First-principles data

| formula | case | functional | remark | EB(O 1s) − ⟨EB(O 1s, defect-free film)⟩ [eV] |
|---|---|---|---|---|
| non-crystalline Ga-Zn oxide of metal composition Ga:Zn = 5:1 | O atom (neighbours Ga at 1.87 Å (which has 5 O), Zn at 1.90 Å (3 O), Ga at 1.92 Å (6 O)), defect-free, quenched sample 4 | r2SCAN ΔSCF | not checked against measurements; a learned potential made the glass | -0.31 |